Computed values

rubidium (Fddd, no. 70) by r²SCAN -> width of hyperbolic range 0.00 eV, mean interband ε2 from 800 to 2500 nm 0.35
GaLa2Ge3 (Pmm2, no. 25) by r²SCAN -> width of hyperbolic range 0.00 eV, mean interband ε2 from 800 to 2500 nm 47
In5Pd2Sr (Immm, no. 71) by r²SCAN -> width of hyperbolic range 0.00 eV, mean interband ε2 from 800 to 2500 nm 43
GaLa2Si3 (Imm2, no. 44) by r²SCAN -> width of hyperbolic range 0.00 eV, mean interband ε2 from 800 to 2500 nm 30
Sc4GaC2S (P-6m2) by r²SCAN -> width of hyperbolic range 0.31 eV, mean interband ε2 from 800 to 2500 nm 12
Y3La4 (I4/mmm, no. 139) by r²SCAN -> width of hyperbolic range 0.00 eV, mean interband ε2 from 800 to 2500 nm 36
Zn2RhLa5 (Pbam, no. 55) by r²SCAN -> width of hyperbolic range 0.00 eV, mean interband ε2 from 800 to 2500 nm 45
Sc5MgAu6 (Immm) by r²SCAN -> width of hyperbolic range 0.00 eV, mean interband ε2 from 800 to 2500 nm 24
Al2PdRu (P4/mmm, no. 123) by r²SCAN -> width of hyperbolic range 0.00 eV, mean interband ε2 from 800 to 2500 nm 12
InCoLa3 (C2/m, no. 12) by r²SCAN -> width of hyperbolic range 0.00 eV, mean interband ε2 from 800 to 2500 nm 36
Zn3CuNi2Sc3 (P-62m, no. 189) by r²SCAN -> width of hyperbolic range 0.00 eV, mean interband ε2 from 800 to 2500 nm 40
Sn4Au3PtSr2 (P-4m2, no. 115) by r²SCAN -> width of hyperbolic range 0.00 eV, mean interband ε2 from 800 to 2500 nm 29
Sn8NiY4 (Pmm2, no. 25) by r²SCAN -> width of hyperbolic range 0.00 eV, mean interband ε2 from 800 to 2500 nm 37
PdMoNb14 (P4/mmm, no. 123) by r²SCAN -> width of hyperbolic range 0.00 eV, mean interband ε2 from 800 to 2500 nm 49
In2Ni2Ba (P4/nmm, no. 129) by r²SCAN -> width of hyperbolic range 0.00 eV, mean interband ε2 from 800 to 2500 nm 36
Rh3Pt3B2 (Cmcm) by r²SCAN -> width of hyperbolic range 0.00 eV, mean interband ε2 from 800 to 2500 nm 59